rhombohedral Sc2Zr7N10 in R-3m, rhombohedral | DFT-r2SCAN | energy of formation -1.9 eV per atom
BeTe in F-43m | HSE06 with spin-orbit coupling where it matters, averaged at 300 K, over all directions | mean hole mass in HSE06 0.37 mₑ
Hg2(S2)(SO4) in P21/m | DFT-HSE06 | calculated least direct gap 3.54 eV
monoclinic BiCu2SbS4 in Cm, monoclinic | r2SCAN+rVV10 | net moment 0.0 μB per atom